Calculated properties

| crystal | system | method | remark | result |
|---|---|---|---|---|
| O vacancy with 2 added F atoms near the monoclinic HfO2(001)/amorphous SiO2 interface | located in the monoclinic-phase HfO2, 0.2 Å off interface #1 | HSE06 | one site in one model; includes a wider rearrangement of the stack; not checked against measurements | E_bind(2 F) referenced to free atoms, positive for binding, q = 0 for both initial and final states 10.98 eV; E_bind(2 F) referenced to free atoms, positive for binding, q = -1 for both initial and final states 10.83 eV; E_bind(2 F) referenced to free atoms, positive for binding, q = -2 for both initial and final states 11.28 eV; binding energy (positive if bound) relative to 2 free F atoms (Fermi level at the CBM of monoclinic HfO2) 11.28 eV |
| near-interfacial V_O defect containing 2 added F atoms, a-HfO2 on a-InGaZnO4 | within non-crystalline HfO2, 0.0 Å from interface no. 1 | r²SCAN | one site in one model; includes a wider rearrangement of the stack; a lower structure may be missing; not checked against measurements | E_bind(2 F) referenced to free atoms, positive for binding, q = +2 for both initial and final states 6.61 eV; E_bind(2 F) referenced to free atoms, positive for binding, at EF = EV of a-InGaZnO4 6.61 eV; energy released on binding 2 free F atoms, for EF at mid-gap of amorphous InGaZnO4 6.61 eV; energy released on binding 2 free F atoms, for EF = E_CBM of amorphous InGaZnO4 7.82 eV |